{"formula": "BaNpO4", "sg": "Pbcm", "case": "(102) surface", "xc": "DFT-r2SCAN", "ionization energy [eV]": 5.04}
{"formula": "Na2NiO3", "sg": "C2/m, #12", "case": "(10-1) slab, treated as non-magnetic", "xc": "DFT-r2SCAN", "ionization energy [eV]": 4.48}
{"formula": "CuO3Ta", "sg": "R-3c, #167", "case": "(10-10) slab", "xc": "DFT-r2SCAN", "ionization energy [eV]": 4.84}
{"formula": "GaInTe3", "sg": "Cc, #9", "case": "(010) slab", "xc": "r²SCAN+rVV10", "ionization energy [eV]": 5.15}
{"formula": "Br7Mg2Rb3", "sg": "I4/mmm, #139", "case": "(001) slab", "xc": "r²SCAN+rVV10", "ionization energy [eV]": 5.94}
{"formula": "InNa5S4", "sg": "P2_1/m, #11", "case": "(10-1) slab", "xc": "DFT-r2SCAN", "ionization energy [eV]": 4.38}
{"formula": "Au2F8Sn", "sg": "P-1, #2", "case": "(01-1) slab", "xc": "r²SCAN+rVV10", "ionization energy [eV]": 9.18}
{"formula": "monoclinic HfO2", "sg": "P2_1/c, #14", "case": "(11-1) slab", "xc": "r²SCAN+rVV10", "ionization energy [eV]": 6.85}
{"formula": "double perovskite BiLaO6Sr2", "case": "(11-3) slab", "xc": "r²SCAN+rVV10", "ionization energy [eV]": 5.04}
{"formula": "BaZrN2", "sg": "P4/nmm", "case": "(001) surface", "xc": "DFT-r2SCAN", "ionization energy [eV]": 2.20}
{"formula": "Mg3Se2Te", "sg": "Cc, #9", "case": "(010) slab", "xc": "r²SCAN+rVV10", "ionization energy [eV]": 6.35}
{"formula": "NiTi2O5", "sg": "Cmcm", "case": "(110) surface", "xc": "DFT-r2SCAN", "ionization energy [eV]": 6.17}